[r2SCAN meta-GGA] Cl substituting for Sc at the Σ5 (210)[001] symmetric tilt grain boundary in L12 Al3Sc, 0.89 solute atoms per nm² (remark: not checked against measurements): lowest segregation energy relative to the same kind of site in bulk Al₃Sc (negative if bound) = -1.32 eV